Computed values

crystal	system	theory	remark	atoms-in-molecules (AIM) charge on Ru in the ground state [e]	final-state partial charge on Ru from Bader analysis, including the charge of the core hole [e]	change in adsorbate Bader electron population from the ground state to the core-hole state (overestimates electron transfer)
bare Ru(0001)	Ru atom (bonded to 8 C, and to 3 Ru of the surface) of intact adsorbed RuCp2, coverage 0.99 per nm²	r2SCAN on r2SCAN+rVV10 geometries	partly dissociated, with a bond stretched by over 18%; at best metastable, as a reacted form is lower	0.46	0.14	1.05